a-InGaZnO₄ obtained at a quenching rate of 3 K ps⁻¹, Ga atom (bonded to 5 O; 3.41 Å from the defect) at an O vacancy holding two H (charge 0; as two H on metals; the missing O was bonded to 1 In, 1 Ga and 1 Zn; nearest metals Zn at 2.1 Å, In at 2.1 Å, Zn at 2.7 Å, Ga at 3.0 Å and Ga at 3.1 Å) by LAK on r2SCAN geometries (remark: such values missed their lab check; a learned potential made the glass) => ⁷¹Ga C_Q 14.5 MHz
amorphous In-Ga-Zn oxide (In:Ga:Zn = 2:2:1), Ga atom (bonded to 4 O; 2.49 Å from the defect) at interstitial H (charge -1; as H on metal; nearest metals In at 1.7 Å, Ga at 2.5 Å, Ga at 2.6 Å, Zn at 3.2 Å and Ga at 3.3 Å) by LAK on r2SCAN geometries (remark: such values missed their lab check; a learned potential made the glass; usually not the lowest form at this charge; includes a lasting rearrangement of the glass) => ⁷¹Ga C_Q 16.6 MHz
amorphous phase of In-Ga-Zn-O with 3:1:1 cation stoichiometry, Ga atom (bonded to 4 O; 3.69 Å from the defect) at interstitial H (charge -1; as H on metal; nearest metals Zn at 1.7 Å, In at 1.9 Å, In at 3.0 Å, In at 3.3 Å and Ga at 3.4 Å) by r2SCAN (remark: such values missed their lab check; a learned potential made the glass; usually not the lowest form at this charge) => ⁷¹Ga C_Q 29.2 MHz, asymmetry parameter of the nuclear quadrupole interaction 0.47
a-GaZnO (Ga:Zn = 2:1), Ga atom (with a share of the trapped electrons; neighbours O at 1.87, 1.87 and 1.98 Å; nearest metal Ga at 2.60 Å; 1.51 Å from the defect) at an O vacancy (charge 0; the missing O was bonded to 2 Ga and 1 Zn; nearest metals Ga at 1.5 Å, Ga at 1.7 Å, Zn at 2.2 Å, Ga at 3.2 Å and Ga at 3.3 Å) by HSE06 on r2SCAN geometries (remark: such values missed their lab check; a learned potential made the glass) => ⁷¹Ga C_Q 19.0 MHz, asymmetry parameter of the nuclear quadrupole interaction 0.77